Computed values

Calculations on an In atom (neighbours O at 2.06, 2.13, 2.17, 2.23, 2.24 and 2.34 Å; nearest metal Ga at 2.84 Å; 5.05 Å from the defect) at an O vacancy holding one H (charge 0; as H on metal; the missing O was bonded to 1 In, 1 Ga and 1 Zn; nearest metals Zn at 1.8 Å, In at 2.4 Å, Ga at 2.8 Å, In at 3.2 Å and Zn at 3.4 Å) in low-density a-InGaZnO4 (ρ = 5.53 g/cm³) with HSE06 on r2SCAN geometries (remark: a learned potential made the glass; it may ionize in a larger cell; this form is never the stable one in HSE06) yield a s-projected atomic spin population (PAW sphere) of 0.003 electrons, a p spin population ρp inside the atom's PAW sphere of 0.000 electrons and a d-projected spin population within the atomic PAW sphere of 0.000 electrons.
With LAK on r2SCAN geometries, we obtain for a Ga atom (neighbours O at 1.86, 1.88, 1.91, 2.02 and 2.06 Å; nearest metal Ga at 2.90 Å; 4.49 Å from the defect) at an O vacancy holding one H (charge 0; as H on metal; the missing O was bonded to 3 Ga; nearest metals Ga at 1.4 Å, Ga at 1.8 Å, Ga at 2.6 Å, Ga at 3.4 Å and Ga at 3.5 Å) in a-Ga2O3 (remark: a learned potential made the glass; this form is never the stable one in HSE06) a s-projected atomic spin population (PAW sphere) of 0.002 electrons, a p spin population ρp inside the atom's PAW sphere of 0.003 electrons and a d-projected spin population within the atomic PAW sphere of 0.002 electrons.
With r2SCAN meta-GGA, we obtain for an O atom (neighbours Ga at 1.84 Å (which has 5 O), Ga at 1.89 Å (3 O), Zn at 1.97 Å (5 O); 3.1 Å from the defect) at an O vacancy holding one H (charge 0; as H on metal; the missing O was bonded to 2 Ga and 1 Zn; nearest metals Ga at 1.9 Å, Ga at 2.0 Å, Zn at 2.3 Å, Ga at 3.2 Å and Ga at 3.3 Å) in Ga-Zn-O in the amorphous phase (Ga:Zn at. ratio 5:1) (remark: a learned potential made the glass; it may ionize in a larger cell; this form is never the stable one in HSE06) a s-projected atomic spin population (PAW sphere) of 0.007 electrons and a p spin population ρp inside the atom's PAW sphere of 0.047 electrons.
Calculations on an O atom (neighbours Ga at 1.79 Å (which has 3 O), Ga at 1.84 Å (4 O), Ga at 2.01 Å (5 O); 2.57 Å from the defect) at an O vacancy (charge +1; the missing O was bonded to 2 Ga and 1 Zn; nearest metals Ga at 1.9 Å, Zn at 1.9 Å, Ga at 1.9 Å, Ga at 3.1 Å and Ga at 3.3 Å) in a-In–Ga–Zn–O with cation ratio In:Ga:Zn = 1:2:1 with HSE06 on r2SCAN geometries (remark: a learned potential made the glass; the structure isn't a minimum in HSE06; this form is never the stable one in HSE06) yield a s-projected atomic spin population (PAW sphere) of 0.004 electrons and a p spin population ρp inside the atom's PAW sphere of 0.059 electrons.